Si, (H_i + V_Si) complex, charge 0, Cs symmetry, local vibrational mode: the 2nd highest of 3, a bend or wag of H across its bond to Si; r²SCAN; harmonic wavenumber: 616 cm-1; harmonic wavenumber (64-site cell, one k-point): 621 cm-1; harmonic wavenumber (³⁰Si in place of ²⁸Si at a Si 1.49 Å from the defect's H): 615 cm-1
amorphous SiO2 with 4.1 OH/nm², band of the twist of CH2 bonded to two C (one mode per cell) at the reacting site after the step O-H* + Si(nPr)Cl3 → O-Si(nPr)Cl2* + HCl, cell area 1.5 nm²; GGA-PBEsol (remark: such values missed their lab check in r2SCAN+rVV10; one small patch, and a learned potential made the glass; the product may have lower forms); harmonic wavenumber: 1272 cm-1